{"compound": "amorphous oxide of Ga and Zn in the atomic ratio 1:5", "system": "Zn atom (bonded to 5 O at 1.94 to 2.41 Å), defect-free, quenched sample 7", "method": "r2SCAN with semicore states", "remark": "such values missed their lab check; a learned potential made the glass", "quadrupole coupling C_Q of ⁶⁷Zn [MHz]": 29.2}
{"compound": "amorphous oxide of Ga and Zn in the atomic ratio 1:1", "system": "Zn atom (bonded to 4 O at 1.91 to 2.05 Å), defect-free, quenched sample 3", "method": "LAK on r2SCAN geometries", "remark": "such values missed their lab check; a learned potential made the glass", "quadrupole coupling C_Q of ⁶⁷Zn [MHz]": -23.9}
{"compound": "amorphous oxide of In and Zn in the atomic ratio 1:3", "system": "Zn atom (bonded to 4 O at 1.90 to 2.03 Å), defect-free, quenched sample 6", "method": "r2SCAN with semicore states", "remark": "such values missed their lab check; a learned potential made the glass", "quadrupole coupling C_Q of ⁶⁷Zn [MHz]": 26.5}
{"compound": "low-density non-crystalline InGaZnO₄ (mass density 5.24 g/cm³)", "system": "Zn atom (bonded to 4 O; 3.94 Å from the defect) at an O vacancy with one H 3.1 Å away (charge -1; as H on metal; the missing O was bonded to 1 In, 2 Ga and 1 Zn; the metals nearest to the vacant site are Zn at 1.6 Å, In at 2.0 Å, Ga at 2.3 Å, In at 3.2 Å and Ga at 3.4 Å)", "method": "LAK on r2SCAN geometries", "remark": "such values missed their lab check; a learned potential made the glass; it may ionize in a larger cell; metals trap two of the electrons, and in HSE06 such forms are almost never as stable as charge +1", "quadrupole coupling C_Q of ⁶⁷Zn [MHz]": 23.3}
{"compound": "amorphous In-Zn oxide (In:Zn = 1:2)", "system": "Zn atom (bonded to 5 O; 3.22 Å from the defect) at interstitial H (charge -1; as H on metal; nearest metals Zn at 1.9 Å, In at 1.9 Å, Zn at 1.9 Å, Zn at 3.2 Å and Zn at 3.2 Å)", "method": "r2SCAN", "remark": "such values missed their lab check; a learned potential made the glass; usually not the lowest form at this charge; includes a lasting rearrangement of the glass", "quadrupole coupling C_Q of ⁶⁷Zn [MHz]": 17.1, "field-gradient asymmetry η": 0.42}
{"compound": "amorphous In-Ga-Zn oxide (In:Ga:Zn = 1:3:6)", "system": "Zn atom (bonded to 5 O; 3.57 Å from the defect) at an O vacancy with one H 3.7 Å away (charge -1; as H on metal; the missing O was bonded to 1 Ga and 3 Zn; the metals nearest to the vacant site are Ga at 1.3 Å, Ga at 1.7 Å, Zn at 2.3 Å, Zn at 3.3 Å and Zn at 3.4 Å)", "method": "LAK on r2SCAN geometries", "remark": "such values missed their lab check; a learned potential made the glass; metals trap two of the electrons, and in HSE06 such forms are almost never as stable as charge +1", "quadrupole coupling C_Q of ⁶⁷Zn [MHz]": -26.0}
{"compound": "amorphous oxide of Ga and Zn in the atomic ratio 2:1", "system": "Zn atom (bonded to 4 O; 3.31 Å from the defect) at interstitial H (charge -1; as a hydroxyl; nearest metals Ga at 2.4 Å, Zn at 2.5 Å, Ga at 2.7 Å, Zn at 2.8 Å and Ga at 2.9 Å)", "method": "LAK on r2SCAN geometries", "remark": "such values missed their lab check; a learned potential made the glass; metals trap two of the electrons; includes a lasting rearrangement of the glass", "quadrupole coupling C_Q of ⁶⁷Zn [MHz]": 13.8}
{"compound": "a-In–Ga–Zn–O with cation ratio In:Ga:Zn = 1:1:2", "system": "Zn atom (bonded to 3 O and 1 H; to 4 O without the defect; 1.87 Å from the defect) at an O vacancy holding two H (charge 0; as two H on metals; the missing O was bonded to 1 Ga and 2 Zn; nearest metals Ga at 1.9 Å, Zn at 1.9 Å, Zn at 2.1 Å, Zn at 3.1 Å and Ga at 3.3 Å)", "method": "r2SCAN", "remark": "such values missed their lab check; a learned potential made the glass", "quadrupole coupling C_Q of ⁶⁷Zn [MHz]": 29.5, "field-gradient asymmetry η": 0.56}
{"compound": "a-In–Ga–Zn–O with cation ratio In:Ga:Zn = 10:1:1", "system": "Zn atom (bonded to 4 O; to 5 O without the defect; 2.61 Å from the defect) at an O vacancy (charge 0; the missing O was bonded to 2 In, 1 Ga and 1 Zn; nearest metals In at 1.4 Å, Ga at 1.7 Å, In at 2.5 Å, Zn at 2.6 Å and In at 3.5 Å)", "method": "r2SCAN", "remark": "such values missed their lab check; a learned potential made the glass", "quadrupole coupling C_Q of ⁶⁷Zn [MHz]": -21.1, "field-gradient asymmetry η": 0.78}
{"compound": "a-In–Ga–Zn–O with cation ratio In:Ga:Zn = 1:4:1", "system": "Zn atom (bonded to 4 O at 1.94 to 2.06 Å), defect-free, quenched sample 7", "method": "LAK on r2SCAN geometries", "remark": "such values missed their lab check; a learned potential made the glass", "quadrupole coupling C_Q of ⁶⁷Zn [MHz]": -22.6}
{"compound": "a-In–Ga–Zn–O with cation ratio In:Ga:Zn = 2:1:1", "system": "Zn atom (bonded to 4 O; 3.44 Å from the defect) at an O vacancy with one H 3.1 Å away (charge -1; as H on metal; the missing O was bonded to 1 Ga and 2 Zn; the metals nearest to the vacant site are Zn at 1.6 Å, Ga at 1.6 Å, Zn at 2.2 Å, Zn at 2.6 Å and In at 3.3 Å)", "method": "LAK on r2SCAN geometries", "remark": "such values missed their lab check; a learned potential made the glass; the structure isn't a minimum in HSE06; it may ionize in a larger cell; metals trap two of the electrons, and in HSE06 such forms are almost never as stable as charge +1", "quadrupole coupling C_Q of ⁶⁷Zn [MHz]": -10.5}
{"compound": "amorphous oxide of Ga and Zn in the atomic ratio 1:2", "system": "Zn atom (bonded to 4 O; 3.97 Å from the defect) at interstitial H (charge -1; as H on metal; nearest metals Ga at 1.5 Å, Ga at 2.6 Å, Zn at 2.9 Å, Zn at 3.0 Å and Ga at 3.1 Å)", "method": "HSE06 on r2SCAN geometries", "remark": "such values missed their lab check; a learned potential made the glass; usually not the lowest form at this charge; includes a lasting rearrangement of the glass", "quadrupole coupling C_Q of ⁶⁷Zn [MHz]": 35.7}
{"compound": "a-In–Ga–Zn–O with cation ratio In:Ga:Zn = 2:1:3", "system": "Zn atom (bonded to 4 O; 2.83 Å from the defect) at an O vacancy (charge +2; the missing O was bonded to 3 In and 1 Zn; nearest metals In at 2.3 Å, In at 2.3 Å, In at 2.4 Å, Zn at 2.8 Å and Zn at 3.3 Å)", "method": "r2SCAN", "remark": "such values missed their lab check; a learned potential made the glass", "quadrupole coupling C_Q of ⁶⁷Zn [MHz]": 27.2, "field-gradient asymmetry η": 0.73}
{"compound": "a-In–Ga–Zn–O with cation ratio In:Ga:Zn = 5:1:6", "system": "Zn atom (bonded to 4 O; 3.86 Å from the defect) at an O vacancy (charge +2; the missing O was bonded to 2 In and 2 Zn; nearest metals Zn at 2.2 Å, In at 2.2 Å, Zn at 2.6 Å, In at 2.6 Å and Ga at 3.3 Å)", "method": "HSE06 on r2SCAN geometries", "remark": "such values missed their lab check; a learned potential made the glass", "quadrupole coupling C_Q of ⁶⁷Zn [MHz]": 15.6}
{"compound": "amorphous oxide of In and Zn in the atomic ratio 5:1", "system": "Zn atom (bonded to 5 O; to 4 O without the defect; 2.72 Å from the defect) at an O vacancy holding two H (charge 0; as two H on metals; the missing O was bonded to 2 In and 1 Zn; nearest metals Zn at 2.0 Å, In at 2.2 Å, In at 2.5 Å, Zn at 2.7 Å and In at 3.5 Å)", "method": "r2SCAN", "remark": "such values missed their lab check; a learned potential made the glass; includes a lasting rearrangement of the glass", "quadrupole coupling C_Q of ⁶⁷Zn [MHz]": -17.2, "field-gradient asymmetry η": 0.38}
{"compound": "amorphous oxide of In and Zn in the atomic ratio 1:1", "system": "Zn atom (bonded to 4 O at 1.95 to 2.04 Å), defect-free, quenched sample 5", "method": "LAK on r2SCAN geometries", "remark": "such values missed their lab check; a learned potential made the glass", "quadrupole coupling C_Q of ⁶⁷Zn [MHz]": 18.0}
{"compound": "amorphous oxide of In and Zn in the atomic ratio 1:5", "system": "Zn atom (bonded to 5 O; to 4 O without the defect; 3.92 Å from the defect) at an O vacancy (charge 0; the missing O was bonded to 4 Zn; nearest metals Zn at 1.6 Å, Zn at 1.8 Å, Zn at 1.8 Å, Zn at 2.2 Å and Zn at 2.7 Å)", "method": "LAK on r2SCAN geometries", "remark": "such values missed their lab check; a learned potential made the glass; it may ionize in a larger cell", "quadrupole coupling C_Q of ⁶⁷Zn [MHz]": 27.1}
{"compound": "amorphous In-Ga-Zn oxide (In:Ga:Zn = 4:1:1)", "system": "Zn atom (bonded to 4 O; 3.41 Å from the defect) at an O vacancy holding two H (charge 0; as two H on metals; the missing O was bonded to 4 In; nearest metals In at 2.1 Å, In at 2.2 Å, In at 2.3 Å, In at 2.4 Å and Ga at 3.2 Å)", "method": "LAK on r2SCAN geometries", "remark": "such values missed their lab check; a learned potential made the glass; the sign means little, as η is near 1", "quadrupole coupling C_Q of ⁶⁷Zn [MHz]": 12.9}
{"compound": "a-In–Ga–Zn–O with cation ratio In:Ga:Zn = 1:2:1", "system": "Zn atom (bonded to 4 O; 3.38 Å from the defect) at an O vacancy holding two H (charge 0; as two H on metals; the missing O was bonded to 1 In, 1 Ga and 1 Zn; nearest metals Zn at 1.8 Å, Ga at 2.1 Å, In at 2.6 Å, Ga at 3.1 Å and Ga at 3.2 Å)", "method": "LAK on r2SCAN geometries", "remark": "such values missed their lab check; a learned potential made the glass", "quadrupole coupling C_Q of ⁶⁷Zn [MHz]": 44.7}
{"compound": "a-In–Ga–Zn–O with cation ratio In:Ga:Zn = 1:3:2", "system": "Zn atom (bonded to 4 O; 3.63 Å from the defect) at an O vacancy (charge +2; the missing O was bonded to 1 In, 1 Ga and 2 Zn; nearest metals Ga at 2.0 Å, Zn at 2.1 Å, Zn at 2.5 Å, In at 2.7 Å and Ga at 3.5 Å)", "method": "HSE06 on r2SCAN geometries", "remark": "such values missed their lab check; a learned potential made the glass; includes a lasting rearrangement of the glass", "quadrupole coupling C_Q of ⁶⁷Zn [MHz]": 22.8}